First-principles data

Crystal; Symmetry; Method; Remark; Result
tetragonal Zr2FeZn; P4/mmm, no. 123; HSE06; doubtful: the run may have ended in a false, metastable or unconverged electronic or spin state; lowest zone-centre optic mode frequency (negative when imaginary) -250.4 1/cm
Cs2K2Mg4SbP3; I4mm; PBEsol; -; static dielectric constant ε0 13